Computed values

According to r²SCAN+rVV10, the removal of one surface atom as MoF4(g) on Mo(100) + 10.1 F/nm² (adsorbed on the bare surface) (0.79 nm² cell) (remark: not checked against measurements; an upper bound; r2SCAN+rVV10's magnetism here may be an artefact) has a removal energy at the easiest site found, with any ligands taken from the surface of 6.95 eV.
According to PBEsol + Boltzmann transport with a constant mean free path, YNi$_{4}$P$_{2}$ [P4$_{2}$/mnm, tetragonal] (r2SCAN structure) (remark: the same calculation in r2SCAN missed its lab check) has an ordinary low-field Hall coefficient R$_{H}$ for B ∥ a at 295 K (negative for electrons) of 1.18 ×10⁻¹⁰ m³/C, a weak-field ordinary Hall constant at 295 K for a c-axis field (positive if hole-like) of 7.10 ×10⁻¹⁰ m³/C and an ordinary Hall coefficient R$_{0}$ in the weak-field limit at 295 K, averaged over directions (negative for electron-like carriers) of 3.15 ×10⁻¹⁰ m³/C.
According to r²SCAN, Te on Si's site next to interstitial H in diamond cubic Si [Fd-3m] (charge +1, C3v symmetry, local vibrational mode: the highest of 2, mainly a stretch of Si-H) has a mode kinetic energy fraction on the defect H of 0.97, a kinetic energy distribution (KED) fraction for one silicon atom 1.52 Å from the defect's hydrogen of 0.03 and an angle between ⟨111⟩ and the displacement of the defect H atom of 0 deg.
According to r²SCAN+rVV10 on rev-vdW-DF2 geometries, an ordered monolayer of the aminosilane C14H16F17NSi (O-H* + R-SiMe2(NMe2) → O-SiMe2R* + HNMe2, R = 1H,1H,2H,2H-perfluorodecyl) on hydroxylated α-quartz SiO$_{2}$(0001) (9.7 geminal silanols/nm²) (3.25 molecules per nm², 2 per cell) (remark: this kind of calculation missed its lab check; such changes were mostly too negative) has a coating-induced vacuum level shift without band bending of 0.49 eV.
At the r²SCAN level, an In atom (bonded to 6 O; 3.76 Å from the defect) at an O vacancy (charge +2; the missing O was bonded to 1 In, 1 Ga and 1 Zn; nearest metals Ga at 2.1 Å, Zn at 2.1 Å, In at 2.3 Å, In at 3.7 Å and In at 3.8 Å) in amorphous In-Ga-Zn oxide (In:Ga:Zn = 2:1:1) (remark: not checked against measurements; a learned potential made the glass; without the cell's charged background, about 0.2 eV higher per unit of positive charge; with the core hole its sign may differ) shows an initial-state indium 1s core-electron binding energy minus its mean value in the film without defects of -0.12 eV and an In 1s binding energy shift without final-state effects, relative to the same atom in the absence of the defect of 0.09 eV.
According to r²SCAN, an excess oxygen atom in a-W$_{36}$Si$_{14}$N$_{50}$ (mean over cells) (remark: not checked against measurements; a learned potential made the glass) has a zero-point correction to the solution energy at the most stable site (from triplet O2 gas) of 0.05 eV, a zero-point correction to the activation energy of permeation (from triplet O2 gas) of 0.02 eV and a zero-point correction to the activation energy of diffusion of -0.02 eV.
According to r²SCAN, Ga-site Rh (RhGa) in hexagonal gallium nitride (remark: the spin is unsure) has a no. of unpaired e⁻ (charge +2) of 0.0, a no. of unpaired e⁻ (charge +1) of 1, a no. of unpaired e⁻ (charge 0) of 2, a no. of unpaired e⁻ (charge -1) of 3, a m$_{loc}$(Rh), q = +1, PAW-sphere projection of 0.58 Bohr magnetons and a m$_{loc}$(Rh), q = 0, PAW-sphere projection of 1.26 Bohr magnetons.
According to transition-state theory on r²SCAN+rVV10, the reaction [C2H5O]* + MoCl5 → Cl* + [C2H5O]MoCl4 at a full inhibitor layer of ethanol (bound by EtOH → C2H5O* + ½ H2; 5.7 per nm²) on bare Ru(0001) (1.57 nm² cell, gas at 10 Pa) (remark: not checked against measurements; a lower path may exist; from a constrained structure, not a true saddle; the adsorbed precursor is ionized, so this holds only at about one per cell; the products lie above the transition state; the separated products may be too high; the top may be a constrained point on the way into the layer; with estimated vibrations) has a log10 of net reaction events per site per second at 250 °C, disregarding competing reactions of 3.8, a log10 of net reaction events per site per second at 400 °C, disregarding competing reactions of 4.0 and a log10 of net reaction events per site per second at 550 °C, disregarding competing reactions of 3.8.
According to r²SCAN+rVV10, W(110)-supported Re5 cluster (lowest heaped or upright form) (remark: the program warned about an electronic state) has a shortest Re-Re distance in the cluster of 2.46 Å, a minimum distance to surface W atoms of 2.53 Å, a Bader net charge on the supported cluster (positive = electron-deficient) of -1.00 e, a net spin magnetization of the cluster by Hirshfeld partitioning of 0.0 Bohr magnetons and an adhesion energy of the cluster to the support, without cluster relaxation energy (positive = attractive) of 18.56 eV.
According to r²SCAN, F on O's site in amorphous In-Ga-Zn oxide (In:Ga:Zn = 2:3:1) (Fermi level at the conduction band minimum, against ½F2 and ½O2) (remark: a learned potential made the glass; not checked against measurements) has a σ of the defect formation energy E^f over all sampled sites for q = +1 of 0.46 eV.
At the rev-vdW-DF2 level, CH3N(CH2)CH3 adsorbed on Al-terminated RuAl(100) shows a total net Bader charge summed over the adsorbate atoms of -0.89 e, a ΔWF on adsorption, 1.07 nm² per adsorbate of -0.43 eV and a highest harmonic vibrational frequency of the adsorbate of 3004 cm⁻¹.
According to HSE06 on r²SCAN geometries, an O atom (bonded to 1 In, 1 Ga and 2 Zn; to 1 In, 1 Ga and 1 Zn without the defect; 3.91 Å from the defect) at an O vacancy holding one H (charge +1; as H on metal; the missing O was bonded to 1 In and 2 Zn; nearest metals In at 1.9 Å, Zn at 2.2 Å, Zn at 2.3 Å, Zn at 3.3 Å and In at 4.1 Å) in low-density non-crystalline InGaZnO$_{4}$ (mass density 5.24 g/cm³) (remark: such values missed their lab check; a learned potential made the glass; includes a lasting rearrangement of the glass) has a nuclear quadrupole coupling constant C_Q of ¹⁷O of 3.47 MHz.
At the ωB97M-V//ωB97X-D3(BJ) level, the gas-phase reaction Mo(MeCp)(CO)2(NO) + Si(NH2)4 → Mo(NH2)(CO)2(NO) + Si(NH2)3(cyclo[C(CH3)CHCHCHCH]) (second reactant: a molecular model of an amino group; surface modeled: silicon nitride) (remark: not checked against measurements; another of the model's groups binds in the highest saddle, which may lie too low) shows an enthalpy change at 298 K from the separated reactants to the singlet activated complex of step 2 of 2 of 143.7 kJ mol⁻¹.
According to LAK on r²SCAN geometries, an O atom (bonded to 3 Ga; 2.94 Å from the defect) at an O vacancy (charge 0; the missing O was bonded to 3 Ga; nearest metals Ga at 1.4 Å, Ga at 1.6 Å, Ga at 2.3 Å, Ga at 3.4 Å and Zn at 3.4 Å) in amorphous GaZnO_x (Ga/Zn = 2/1) (remark: such values missed their lab check; a learned potential made the glass) has a nuclear quadrupole coupling constant C_Q of ¹⁷O of 5.88 MHz.
According to LDA, carbon-doped HfO$_{2}$, antipolar orthorhombic phase (Pbca), dopant concentration 12.5% of cation sites (stress-free, one quasi-random Hf28C4O64 cell) (remark: not checked against measurements) has an energy relative to the monoclinic phase of 70.6 meV per formula unit.
According to r²SCAN+rVV10//rev-vdW-DF2, the CH$_{3}$CCH adsorbate on the Al/Ni-terminated NiAl(110) facet (remark: the same calculation in rev-vdW-DF2 missed its lab check) has an adsorption energy ΔE$_{ads}$ (exothermic negative) of -2.29 eV and a ΔE$_{form}$ (ref. CH$_{4}$(g) and H$_{2}$(g)) of 3.02 eV.